Simulation summary

r2SCAN+rVV10 predicts that a surface O atom (bonded to 2 H and Hf; donating an H bond to O; 0.4 Å above the adsorbate-free surface's top heavy atom) beside reacted tBuCOOH (split into C5H9O2 (on Hf) and H (on O)) on hydroxylated (-111) surface of monoclinic HfO2 with 2.3 terminal and 2.3 bridging OH groups per nm² (0.76 nm⁻² coverage) (remark: other products may be lower) has a shortest bond length O-H of 0.97 Å, a longest bond length O-H of 1.01 Å, a bond length O-Hf of 2.29 Å and a hydrogen-bond length from H to its acceptor (donated to O) of 1.66 Å.